First-principles data

DFT-HSE06 predicts that a Si atom occupying a Ga lattice site in GaZn$_{2}$Ti$_{3}$ in C2/m (1 out of 6) has a ΔE$_{sub}$ of -0.41 eV.

PET-OMat-S (machine-learned potential) gives Sn substituting for Cu in Pt7Cu in Fm-3m (1 in 4) a ΔE$_{sub}$ of -0.82 eV.